First-principles data

Sb/1H-WS2 free-standing monolayer with two adjacent top-face S monovacancies (one Sb atom), at the site where it settles coming from above by r2SCAN+rVV10 → Bader partial charge of antimony 0.09 e, Sb magnetic moment (Hirshfeld) 0.21 Bohr magnetons, spin moment of the whole cell (N↑ − N↓) 1 Bohr magnetons, shortest Sb-W distance 2.73 Å
Sb single atom on pristine 1H-phase WSe2 monolayer, free-standing, at the site where it adsorbs by r2SCAN+rVV10 → Bader partial charge of antimony 0.05 e, Sb magnetic moment (Hirshfeld) 2.69 Bohr magnetons, spin moment of the whole cell (N↑ − N↓) 3 Bohr magnetons, shortest Sb-Se distance 3.67 Å
Ge (Fd-3m), Sb on Ge's site at the coherent twin boundary on (111), charge +1 by r2SCAN (VASP) → Q_Bader(Sb), site nearest the fault plane 0.0 e, minimum Sb–Ge separation for the site nearest the fault plane 2.637 Å, Sb off-site displacement (site nearest the fault plane) 0.00 Å, Bader charge of Sb far from the fault 0.0 e, shortest Sb–Ge bond length far from the fault 2.635 Å, off-center displacement of Sb far from the fault 0.00 Å
one Sb atom on free-standing monolayer 1H-MoTe2 with one Te vacancy in the upper face, where it lands from above by r2SCAN+rVV10 → Bader partial charge of antimony -0.13 e, Sb magnetic moment (Hirshfeld) 0.05 Bohr magnetons, spin moment of the whole cell (N↑ − N↓) 1 Bohr magnetons, shortest Sb-Mo distance 2.77 Å
interstitial Sb atom in OSG (SiCOH) with two methyl groups per three Si atoms, charge state 0, averaged over the lowest-energy site in each cell by r2SCAN (remark: the glass is a bond-switching model) → Bader partial charge of antimony 0.43 e, spin moment of the whole cell (N↑ − N↓) 1 Bohr magnetons
W (Im-3m, #229), antimony on a tungsten site at a coherent twin boundary (CTB) on (112) by r2SCAN → Q_Bader(Sb), site nearest the fault plane -0.35 e, distance between antimony and its closest atom, for Sb on the site nearest the fault plane 2.804 Å, Bader charge of Sb far from the fault -0.35 e, Sb nearest-neighbour distance far from the fault plane 2.805 Å, ΔV_rel at a site remote from the fault plane 3.3 Å^3
InAs (F-43m, #216), antimony on an indium site at a coherent twin boundary (CTB) on (111), rotation-type twin, total supercell charge 0 by r2SCAN → Q_Bader(Sb), site nearest the fault plane 0.61 e, distance between antimony and its closest atom, for Sb on the site nearest the fault plane 2.775 Å, Bader charge of Sb far from the fault 0.61 e, Sb nearest-neighbour distance far from the fault plane 2.775 Å, ΔV_rel at a site remote from the fault plane 14.1 Å^3
quartz (SiO2) (P3221, #154), Sb_Si center, charge -1, atom: Sb with 4 O at 1.98 to 2.09 Å, part of the defect by r2SCAN → ground-state q_Bader(Sb) 2.03 e
extra Sb atom in organosilicate glass (SiCOH), CH2 bridge fraction 25%, charge state 0, averaged over cells by r2SCAN (remark: the glass is a bond-switching model) → atoms-in-molecules charge of Sb in the pre-migration state 0.73 e, net magnetic moment (spin) before the hop 1 Bohr magnetons, first-neighbor distance of Sb at the starting point of the migration path 1.72 Å, host strain energy at the start of the migration path 4.65 eV
Sb-atom interstitial in amorphous SiCN:H film material with hydrogen concentration of 39 at.%, charge state +1, averaged over the lowest-energy site in each cell by r2SCAN (remark: the glass is a bond-switching model) → Bader partial charge of antimony 0.71 e, spin moment of the whole cell (N↑ − N↓) 0 Bohr magnetons
GaN (P63mc, #186), substitutional Sb on the N site at the (11-20) prismatic stacking fault, fault vector 1/2[1-101], defect charge q = 0 by r2SCAN → Q_Bader(Sb), site nearest the fault plane -0.72 e, distance between antimony and its closest atom, for Sb on the site nearest the fault plane 2.392 Å, Bader charge of Sb far from the fault -0.71 e, Sb nearest-neighbour distance far from the fault plane 2.375 Å, ΔV_rel at a site remote from the fault plane 24.4 Å^3
CdTe (F-43m, #216), Sb_Te at the ISF on the (111) plane, in the q = -1 charge state by r2SCAN → Q_Bader(Sb), site nearest the fault plane -0.49 e, distance between antimony and its closest atom, for Sb on the site nearest the fault plane 2.733 Å, Bader charge of Sb far from the fault -0.48 e, Sb nearest-neighbour distance far from the fault plane 2.73 Å
GaAs (F-43m), Sb on As's site at the intrinsic stacking fault on (111), charge 0 by r2SCAN (VASP) → Q_Bader(Sb), site nearest the fault plane -0.4 e, minimum Sb–Ga separation for the site nearest the fault plane 2.592 Å, Sb off-site displacement (site nearest the fault plane) 0.01 Å, Bader charge of Sb far from the fault -0.4 e, shortest Sb–Ga bond length far from the fault 2.588 Å, off-center displacement of Sb far from the fault 0.00 Å
BN (F-43m, #216), antimony on a boron site at a coherent twin boundary (CTB) on (111), rotation-type twin, total supercell charge 0 by r2SCAN → Q_Bader(Sb), site nearest the fault plane 1.88 e, distance between antimony and its closest atom, for Sb on the site nearest the fault plane 1.938 Å, Bader charge of Sb far from the fault 1.92 e, Sb nearest-neighbour distance far from the fault plane 1.925 Å, ΔV_rel at a site remote from the fault plane 18.3 Å^3
Sb interstitial in a-WN, relaxed from the largest voids, site-averaged by r2SCAN (remark: a learned potential made the glass) → Bader charge of Sb at the saddle point of the lowest-barrier hop 0.35 e, volume enclosed by the zero-flux surfaces around Sb at the lowest-barrier hop's saddle point 20.8 Å^3, Sb magnetic moment at the saddle point of the easiest hop 0.0 Bohr magnetons, shortest interatomic distance to Sb at the saddle point of the minimum-barrier jump 2.43 Å
Ta (Im-3m, #229), antimony on a tantalum site at a coherent twin boundary (CTB) on (112), after a lateral shift from the ideal structure by r2SCAN → Q_Bader(Sb), site nearest the fault plane -1.01 e, distance between antimony and its closest atom, for Sb on the site nearest the fault plane 2.888 Å, Bader charge of Sb far from the fault -1.01 e, Sb nearest-neighbour distance far from the fault plane 2.936 Å, ΔV_rel at a site remote from the fault plane 2.6 Å^3
one antimony atom on an unsupported, defect-free monolayer of 1T-SnS2, at the site where it adsorbs by r2SCAN+rVV10 → Bader partial charge of antimony 0.82 e, shortest Sb-S distance 2.45 Å
gaseous antimony tribromide (SbBr3), Sb atom (bonded to 3 Br), molecule in isolation by r2SCAN on r2SCAN+rVV10 geometries → Bader atomic charge q(Sb) in the electronic ground state 1.33 e, final-state Bader charge of Sb, including the core-hole charge 1.40 e
BP (F-43m, #216), antimony on a phosphorus site at a coherent twin boundary (CTB) on (111), rotation-type twin, total supercell charge 0 by r2SCAN (VASP) → Q_Bader(Sb), site nearest the fault plane 0.5 e, minimum Sb–B separation for the site nearest the fault plane 2.168 Å, Sb off-site displacement (site nearest the fault plane) 0.01 Å, Bader charge of Sb far from the fault 0.5 e, shortest Sb–B bond length far from the fault 2.165 Å, off-center displacement of Sb far from the fault 0.00 Å
single Sb atom on free-standing monolayer 1H-MoS2 with one S of the top layer substituted by O, adsorption minimum, atom coming from beneath the sheet by r2SCAN+rVV10 → Bader partial charge of antimony 0.31 e, Sb magnetic moment (Hirshfeld) 0.86 Bohr magnetons, spin moment of the whole cell (N↑ − N↓) 1 Bohr magnetons, shortest Sb-S distance 2.37 Å
InP (F-43m, #216), Sb_P at the ISF on the (111) plane, in the q = 0 charge state by r2SCAN (VASP) → Q_Bader(Sb), site nearest the fault plane -0.5 e, minimum Sb–In separation for the site nearest the fault plane 2.761 Å, Sb off-site displacement (site nearest the fault plane) 0.01 Å, Bader charge of Sb far from the fault -0.5 e, shortest Sb–In bond length far from the fault 2.759 Å, off-center displacement of Sb far from the fault 0.00 Å
single Sb atom on defective monolayer h-BN (free-standing, single N vacancy), adsorption minimum, atom coming from beneath the sheet by r2SCAN+rVV10 → Bader partial charge of antimony 0.16 e, Sb magnetic moment (Hirshfeld) 0.00 Bohr magnetons, spin moment of the whole cell (N↑ − N↓) 0 Bohr magnetons, shortest Sb-B distance 2.22 Å
Au (Fm-3m, #225), antimony on a gold site at a coherent twin boundary (CTB) on (111) by r2SCAN (VASP) → Q_Bader(Sb), site nearest the fault plane 0.7 e, minimum Sb–Au separation for the site nearest the fault plane 2.962 Å, Sb off-site displacement (site nearest the fault plane) 0.00 Å, Bader charge of Sb far from the fault 0.7 e, shortest Sb–Au bond length far from the fault 2.953 Å, off-center displacement of Sb far from the fault 0.00 Å
Co (P63/mmc, #194), cleavage fracture on a (0001) plane decorated with Sb_Co substitutional defects, Sb coverage 4.78 atoms nm⁻² or 1 per 4 primitive 1×1 cells of the plane, no net cell charge, cut through a 1.98 Å interlayer gap, Sb embedded in the bulk before separation by PBEsol → partial charge on antimony from Bader analysis 0.37 e, minimum Sb-Co distance 2.457 Å, Sb site moment, m(Sb) 0.07 Bohr magnetons, out-of-plane expansion at the sheet 0.22 Å
InN (P63mc, #186), substitutional Sb solute on the N site at the (0001) deformation fault (I2), in the q = 0 charge state by r2SCAN → Q_Bader(Sb), site nearest the fault plane -0.72 e, distance between antimony and its closest atom, for Sb on the site nearest the fault plane 2.617 Å, Bader charge of Sb far from the fault -0.76 e, Sb nearest-neighbour distance far from the fault plane 2.619 Å, ΔV_rel at a site remote from the fault plane 26.0 Å^3
one Sb atom on a substrate-free GaSe single layer with an isolated Se vacancy in the uppermost Se plane, at the site where it settles coming from above by r2SCAN+rVV10 → Bader partial charge of antimony -0.24 e, Sb magnetic moment (Hirshfeld) 0.49 Bohr magnetons, spin moment of the whole cell (N↑ − N↓) 1 Bohr magnetons, shortest Sb-Ga distance 2.56 Å
Sb interstitial in a-Ti42C17N41, relaxed from the largest voids, site-averaged by r2SCAN (remark: a learned potential made the glass) → Bader charge of Sb at the saddle point of the lowest-barrier hop 0.37 e, volume enclosed by the zero-flux surfaces around Sb at the lowest-barrier hop's saddle point 25.1 Å^3, Sb magnetic moment at the saddle point of the easiest hop 0.0 Bohr magnetons, shortest interatomic distance to Sb at the saddle point of the minimum-barrier jump 2.14 Å
TiSi2 (Fddd), Sb on Si's site at the stacking fault on (001), with a shift of 1/4[110], axes b < a < c by r2SCAN → Q_Bader(Sb), site nearest the fault plane -0.59 e, distance between antimony and its closest atom, for Sb on the site nearest the fault plane 2.646 Å, Bader charge of Sb far from the fault -0.58 e, Sb nearest-neighbour distance far from the fault plane 2.627 Å, ΔV_rel at a site remote from the fault plane 9.6 Å^3
one Sb atom dissolved in the fluorosilicate dielectric (SiOF) with 7% F, charge state 0, averaged over cells by r2SCAN (remark: the glass is a bond-switching model) → atoms-in-molecules charge of Sb in the pre-migration state 0.12 e, net magnetic moment (spin) before the hop 3 Bohr magnetons, first-neighbor distance of Sb at the starting point of the migration path 3.21 Å, host strain energy at the start of the migration path 0.05 eV